Computed values

According to PET-OMat-S (machine-learned potential), a Mn atom occupying a Co lattice site in Fe3CoP4 (iron cobalt phosphide) in Pm, #6 (1 of 4 replaced) has a substitution energy of 0.00 eV. According to optB88-vdW, a (100) slab of Sr-Mg-Zn compound SrMg2Zn2 in I4/mmm, #139 (d_slab = 6.6 Å) has a work function of 3.35 eV. According to DFT (PBEsol), FeNi14Si (iron nickel silicide) in P4/mmm, #123 has a density of states within about 0.4 eV of the Fermi level of 1.299 states/eV per atom, a spin polarisation near the Fermi level of -45.04 % and a largest spin moment on one atom of 2.732 μB. At the HSEsol level, C15 ZrMo2 in Fd-3m shows a density of states within about 0.4 eV of the Fermi level of 0.409 states/eV per atom. According to vdW-DF-cx, the (001) surface of CoSeS in P213 (5.6 Å film) has a calculated band gap of 0.27 eV. According to hybrid DFT (HSE06), a neutral As interstitial in La2Ir4CuAs3 (lanthanum iridium copper arsenide) in P-4m2, #115 (pure-element reservoirs, 30-atom supercell) (remark: doubtful: it includes the strain energy of another functional's geometry) has a formation energy of 2.42 eV. At the hybrid DFT (HSE06) level, a Mg atom occupying an In lattice site in La-Pd-In-Ga compound LaPdIn4Ga2 in P4/mmm, #123 (1 of 16 replaced) shows a density of states within about 0.4 eV of the Fermi level of 0.242 states/eV per atom. According to DFT (r2SCAN), La2Cu4Zn3Ga in P-4m2 has a lattice constant a of 4.362 Å and a lattice constant c of 9.544 Å.